First-principles data

r2SCAN with hybrid band edges run on Ba0.8La0.2O1.1/GaN interface (remark: a learned potential made the glass) finished: hole barrier height = -0.172 eV